Q: What does PET-OMat-S (machine-learned potential) give for orthorhombic ScZnIn2 (No. 63)?
A: The lowest zone-centre optic mode frequency (negative when imaginary) is 45.04 cm^-1.

Task: estimate the PET-OMat-S (machine-learned potential) result for Zr2MoSi6 (C222).
Answer: lowest zone-centre optic mode frequency (negative when imaginary) 130.9 cm^-1

Q: What does EAM (force field) give for TiFe2Co5 (I4/mmm)?
A: The lowest zone-centre optic mode frequency (negative when imaginary) is 129.6 cm^-1.

Q: What does DFT (PBEsol) give for rhombohedral Ir4Co (No. 166)?
A: The lowest zone-centre optic mode frequency (negative when imaginary) is 72.87 cm^-1.

Task: estimate the DFT (PBEsol) result for orthorhombic Ba3Sr2Pt (No. 71).
Answer: lowest zone-centre optic mode frequency (negative when imaginary) 25.51 cm^-1

Q: What does DFT (PBEsol) give for tetragonal VMo4GeSi2 (No. 140)?
A: The lowest zone-centre optic mode frequency (negative when imaginary) is 130.1 cm^-1.

Task: estimate the PET-MAD-S 1.6 (machine-learned potential) result for orthorhombic V3SiC (No. 63).
Answer: lowest zone-centre optic mode frequency (negative when imaginary) 179.9 cm^-1

Q: What does SevenNet-l3i5 (machine-learned potential) give for orthorhombic ordered Hg0.5Zn0.5S (No. 26)?
A: The lowest zone-centre optic mode frequency (negative when imaginary) is 28.05 cm^-1.

Task: estimate the DFT (PBEsol) result for cubic Fr2PdBr6 (No. 225).
Answer: lowest zone-centre optic mode frequency (negative when imaginary) 36.38 cm^-1

Task: estimate the MEAM (force field) result for Ag2Cu7 (I4/mmm) (remark: doubtful: it relaxed to a cell whose proportions differ from the given one's by over 8%).
Answer: lowest zone-centre optic mode frequency (negative when imaginary) 50.68 cm^-1

Q: What does PET-OMAD-S (machine-learned potential) give for hexagonal Zr3Ti3GeSi2 (No. 189)?
A: The lowest zone-centre optic mode frequency (negative when imaginary) is 131.4 cm^-1.

Q: What does MACE-MPA-0 (machine-learned potential) give for cubic TaWCr2 (No. 225)?
A: The lowest zone-centre optic mode frequency (negative when imaginary) is 144.0 cm^-1.

Q: What does DFT (PBEsol) give for tetragonal MnAl3 (No. 136)?
A: The lowest zone-centre optic mode frequency (negative when imaginary) is 76.41 cm^-1.

Task: estimate the PET-OMat-S (machine-learned potential) result for tetragonal FeCoZn (No. 107).
Answer: lowest zone-centre optic mode frequency (negative when imaginary) 199.0 cm^-1

Task: estimate the SevenNet-l3i5 (machine-learned potential) result for orthorhombic LaZn2In (No. 51).
Answer: lowest zone-centre optic mode frequency (negative when imaginary) 25.35 cm^-1

Q: What does SevenNet-l3i5 (machine-learned potential) give for monoclinic Fe3Si4 (No. 12)?
A: The lowest zone-centre optic mode frequency (negative when imaginary) is 164.5 cm^-1.

Task: estimate the DFT (PBEsol) result for rhombohedral RuIrNi2Al4 (No. 166).
Answer: lowest zone-centre optic mode frequency (negative when imaginary) 104.7 cm^-1

Task: estimate the DFT (PBEsol) result for AgMnSe2 (R3m) (remark: not the ground state).
Answer: lowest zone-centre optic mode frequency (negative when imaginary) 50.32 cm^-1

Task: estimate the PET-OMAD-S (machine-learned potential) result for SbTeSe (C2/m).
Answer: lowest zone-centre optic mode frequency (negative when imaginary) 45.53 cm^-1

Q: What does SevenNet-0+D3(BJ) (machine-learned potential) give for Li2PtO3 (C2/m)?
A: The lowest zone-centre optic mode frequency (negative when imaginary) is 106.7 cm^-1.

Task: estimate the Stillinger-Weber (force field) result for monoclinic ordered Cd0.8Hg0.2Se0.2Te0.8 (No. 8).
Answer: lowest zone-centre optic mode frequency (negative when imaginary) 28.30 cm^-1

Q: What does PET-OMat-S+D3(BJ) (machine-learned potential) give for triclinic Bi3Sb3S2Te7 (No. 1) (remark: doubtful)?
A: The lowest zone-centre optic mode frequency (negative when imaginary) is 35.21 cm^-1.

Task: estimate the PET-OMat-S (machine-learned potential) result for tetragonal Na2TlPS4 (No. 121).
Answer: lowest zone-centre optic mode frequency (negative when imaginary) 32.57 cm^-1

Q: What does MACE-MPA-0 (machine-learned potential) give for rhombohedral HfZr2MoC4 (No. 160)?
A: The lowest zone-centre optic mode frequency (negative when imaginary) is 74.74 cm^-1.